Within MS2, PbRhZrLi (space group F-43m) is found to have a CBM effective mass of 2.42 m₀.

Pb3CdSe2Te2 (space group R3m) was studied in GGA-PBEsol, where its harmonic average of the effective mass of holes over crystal directions equals 0.267 m₀, its Hill shear modulus equals 20.68 GPa, its Hill-averaged Young's modulus equals 54.79 GPa, its c11 equals 77.27 GPa and its c12 equals 38.62 GPa.

YAl2 (yttrium dialuminide) (space group P6/mmm) (+1% equibiaxial strain in (0001)) was studied in LDA (remark: without LO-TO splitting), where its top zone-centre optical mode equals 356 cm^-1.

Within GGA-PBEsol, CuPdLaCa (space group F-43m) is found to have a c44 of 25.29 GPa, a Poisson's ratio from the Hill-averaged bulk and shear moduli of 0.328, a polycrystalline longitudinal sound velocity of 3.855 km s⁻¹, a speed of sound (shear waves, polycrystal) of 1.952 km s⁻¹ and a Debye temperature derived from elastic moduli of 231.5 K.